Simulation summary

β-gallia [No. 12], phosphorus substitutional on oxygen, charge +2, spin 1/2, on the O site with 3 Ga at a mean 1.91 Å, about C1 symmetry, nucleus: Ga with 5 O at 1.92 to 2.09 Å and 1 P at 2.38 Å, 2.38 Å from the atom with the most spin / r²SCAN on HSE06 geometries (remark: this charge is never the stable one) / ⁶⁹Ga quadrupole coupling constant -16.4 MHz / net unpaired spin inside the atomic Voronoi polyhedron 0.039 electrons
wurtzite gallium(III) nitride [No. 186], defect pair of a vacant nitrogen site and a magnesium substitutional on gallium, charge +1, spin 1/2, about Cs symmetry, nucleus: Ga with 4 N at 1.93 to 2.00 Å, 5.29 Å from the atom with the most spin, mean of 2 alike / r²SCAN on HSE06 geometries (remark: this charge is never the stable one) / ⁶⁹Ga quadrupole coupling constant 16.4 MHz / net unpaired spin inside the atomic Voronoi polyhedron 0.004 electrons
InGaZnO4 (IGZO) [No. 10], rhenium substitutional on gallium, Ga and Zn ordered in rows, charge +3, spin 1/2, about Cs symmetry, nucleus: Ga with 4 O at 1.84 to 1.93 Å, 3.29 Å from the atom with the most spin / DD-PBE0 on HSE06 geometries / ⁶⁹Ga quadrupole coupling constant 16.1 MHz / net unpaired spin inside the atomic Voronoi polyhedron 0.008 electrons